Simulation summary

ZrTaN [P4/nmm]
functional: r2SCAN
magnetic moment per atom: 0.00 μB/atom

CsGaP [P4_2/mcm]
functional: r2SCAN
mass density: 2.70 g/cc
energy relative to competing phases: 144 meV atom⁻¹
cohesive energy (E_coh): 2.69 eV atom⁻¹

MgAlIrS4 [Imma]
functional: r2SCAN
shear modulus μ: 48 GPa
modulus of elasticity in tension: 124 GPa

NaMoO2 [P-1]
functional: r2SCAN+U
mass density: 5.91 g/cc

As2TeO8 [P4_1]
functional: r2SCAN+rVV10
magnetic moment per atom: 0.00 μB/atom

InTh4S3 [Pm-3m]
functional: r2SCAN
magnetic moment per atom: 0.00 μB/atom

CaTa2O4 [Cmm2]
functional: HSE06
calculated smallest direct band-gap energy E_g,dir: 2.69 eV
calculated band-gap energy (incl. SOC): 2.06 eV
mass density: 8.86 g/cc
energy relative to competing phases: 27 meV atom⁻¹

MgNiB8O14 [Amm2], temperature: 300
functional: r2SCAN+U
remark: without scattering by spins
phonon thermal conductivity κ_ph in the direction where it is highest, from the Boltzmann equation with r2SCAN+U at 300 K: 33.28 W m⁻¹ K⁻¹
average lattice thermal conductivity of the isotopically pure crystal at 300 K (BTE, r2SCAN+U): 31.12 W m⁻¹ K⁻¹
κ_ph,a (300 K, r2SCAN+U BTE): 33.28 W m⁻¹ K⁻¹
b-axis κ_L at 300 K from the phonon BTE with r2SCAN+U: 28.09 W m⁻¹ K⁻¹
phonon thermal conductivity in the c direction at 300 K from the BTE with r2SCAN+U force constants: 29.22 W m⁻¹ K⁻¹